Within DFT (PBE), GaBeCo$_2$ [Fm$\bar{3}$m, No. 225] is found to have a mean Fermi velocity of 4.622 10⁵ m/s.
Ti$_2$CN [P$\bar{3}$m1, No. 164] (+0.75% uniaxial strain parallel to [0001]) was studied in DFT (PBE), where its volume equals 10.0 Å³ per atom.
Ga$_4$PAs$_2$Sb [P3m1, No. 156] was studied in PET-MAD-S 1.6 (machine-learned potential), where its lowest optical phonon at the zone centre (negative if imaginary) equals 48.06 cm⁻¹.
Within optB88-vdW, NiMnSe$_2$ [R$\bar{3}$m, No. 166] (remark: doubtful) is found to have a volume of 17.4 Å³ per atom.
Within DFT-LDA, KNbCl$_6$ (potassium hexachloroniobate(V)) [F$\bar{4}$3m, No. 216] ((001) biaxial strain, ε = +1.6%) is found to have an energy relative to the unstrained cell of 0.691 meV/atom and a mean in-plane stress, positive in tension of 0.221 GPa.
Ca$_2$KRbF$_6$ [Fm$\bar{3}$m, No. 225] (+1% uniaxial strain parallel to [001]) was studied in DFT (PBE) (remark: doubtful), where its hole mass (harmonic mean over directions) equals 3.825 m_e.
K4AgCl5 [Immm] was studied in DFT (PBE) (remark: doubtful), where its hole mass (harmonic mean over directions) equals 3.759 m_e.
Within r2SCAN meta-GGA, B2 AlIr (P = 1.5 GPa) is found to have a volume of 13.3 Å³ per atom.
Ti$_2$NaCAs [P4mm, No. 99] (fixed NaTi$_2$CP cell) was studied in DFT (PBE) (remark: doubtful), where its density of states within about 0.2 eV of the Fermi level equals 0.416 states/eV per atom.
Within PBEsol+D3(BJ), AlBN$_2$ [P3m1, No. 156] is found to have a computed band gap of 3.98 eV.
Sr2TiRuS6 [I4/m] was studied in DFT (PBE), where its volume equals 20.5 Å³ per atom.
Within HSEsol, Sn5SiGe6 [P3m1] (-1% biaxial strain in the (11-20) plane) (remark: doubtful: the k-points may have missed a band edge, or a crossing of bands) is found to have a computed band gap of 0.16 eV.